Computed values

Compound  System  Functional  Remark  Result
5-layer stack of WSe2 in AbA CaC AcA CaC AcA stacking  site letters run upward through the stack, cations lowercase and anions uppercase  r2SCAN+rVV10  not checked against measurements  valence band edge E_v at the zone centre relative to the vacuum above the top surface -5.067 eV; share of the VBM partial charge density in layer 1 from the bottom 8 %; share of the VBM partial charge density in layer 2 from the bottom 28 %; share of the VBM partial charge density in layer 3 from the bottom 36 %; share of the VBM partial charge density in layer 4 from the bottom 23 %; share of the VBM partial charge density in layer 5 from the bottom 5 %
stack of MoS2, MoS2 and WS2 (bottom to top) in AbA CaC BcB stacking  registry given bottom first, anions in caps, strained to a shared lattice constant a  optB86b-vdW  not checked against measurements  valence band edge referenced to the upper vacuum level -5.442 eV; conduction band minimum relative to the top vacuum level -4.301 eV
a 4-layer stack of WS2 in AbA BcB AbA BcB stacking  sites lettered from the bottom, anions in capitals  r2SCAN+rVV10  not checked against measurements  valence band edge E_v at the zone centre relative to the vacuum above the top surface -5.371 eV; share of the VBM partial charge density in layer 1 from the bottom 11 %; share of the VBM partial charge density in layer 2 from the bottom 43 %; share of the VBM partial charge density in layer 3 from the bottom 37 %; share of the VBM partial charge density in layer 4 from the bottom 10 %; E_CBM at wave vector 0.53 × ΓK w.r.t. the vacuum above the top surface -4.063 eV
5-layer stack of BN in Ab Bc Ab Ca Ab stacking  site letters run upward through the stack, cations lowercase and anions uppercase  DFT-LDA  not checked against measurements  valence band edge referenced to the upper vacuum level -6.033 eV; conduction band minimum relative to the top vacuum level -1.970 eV
4-layer stack of H-MoTe2 in AbA BcB AbA BaB stacking  site letters run upward through the stack, cations lowercase and anions uppercase  rev-vdW-DF2  not checked against measurements  valence band edge referenced to the upper vacuum level -4.970 eV; conduction band minimum relative to the top vacuum level -4.143 eV
5-layer stack of MoS2 in AbA BaB CbC BaB AbA stacking  site letters run upward through the stack, cations lowercase and anions uppercase  rev-vdW-DF2 with spin-orbit coupling  not checked against measurements  valence band edge E_v at the zone centre relative to the vacuum above the top surface -5.551 eV; share of the VBM partial charge density in layer 1 from the bottom 6 %; share of the VBM partial charge density in layer 2 from the bottom 27 %; share of the VBM partial charge density in layer 3 from the bottom 35 %; share of the VBM partial charge density in layer 4 from the bottom 27 %; share of the VBM partial charge density in layer 5 from the bottom 6 %
PtSe2/Ga2S3 heterobilayer with polar α-In2Se3-type Ga2S3  1×1 PtSe2 overlayer on the sixfold side of a 1×1 polar layer strained to match it, polarization directed away from the overlayer  r2SCAN+rVV10  not checked against measurements  energy of the top of the valence band measured from the vacuum level on the upper side, at 0.34 of the distance from Γ to K -5.958 eV; share of the VBM partial charge density in layer 1 from the bottom 10 %; share of the VBM partial charge density in layer 2 from the bottom 90 %; CBM energy at the Γ point referenced to the top-surface vacuum level -5.271 eV; layer-resolved CBM weight (layer 1, numbered bottom to top) 96 %; layer-resolved CBM weight (layer 2, numbered bottom to top) 4 %
NbOI2-type monolayer NbOI2  at +2% strain along the metal-oxygen chain axis with the other axis held, relaxed from a polar start  r2SCAN+rVV10  not checked against measurements  valence band maximum relative to the vacuum above (at X) -5.540 eV; Y-valley conduction band edge E_c relative to the vacuum level on the upper side -4.258 eV